First-principles data

Calculations on magnesium silicon arsenide [Cm] with DFT (r2SCAN) yield a d_avg (As site to first-shell neighbours) of 2.386 angstrom.